DFT results

1. OH-terminated α-cristobalite SiO2(101), 4.9 single SiOH/nm², reaction O-Zr(NMe2)3* + H → O-Zr(NMe2)2* + HNMe2 (ligand's removal by a hydrogen atom; following O-H* + Zr(NMe2)4 → O-Zr(NMe2)3* + HNMe2; the grafted Zr is bonded to one O and one OH of the surface), 1.63 nm² cell: RPBE//r2SCAN+rVV10 (remark: not checked against measurements; a lower path may exist) apparent barrier referenced to separated reactants -0.25 eV